Computed values

Crystal & Symmetry & System & Method & Result \\
\hline
CuSi2P3 & Imm2 & - & r2SCAN meta-GGA & lowest zone-centre optic mode frequency (negative when imaginary) 97.91 cm-1; average lattice thermal conductivity at 300 K 29.34 W/mK; Tr(κ_L)/3 at 300 K with zero isotopic mass variance 29.82 W/mK \\
Ga2AlBAs4 & P-42m & - & r2SCAN meta-GGA & lowest zone-centre optic mode frequency (negative when imaginary) 88.12 cm-1 \\
BaCa3Pd & Pm-3m & - & DFT-LDA & lowest zone-centre optic mode frequency (negative when imaginary) 40.23 cm-1 \\
orthorhombic Ag3Sn & - & +0.75% uniaxial strain along [010] & PET-MAD-S 1.6 (machine-learned potential) & lowest zone-centre optic mode frequency (negative when imaginary) 57.21 cm-1 \\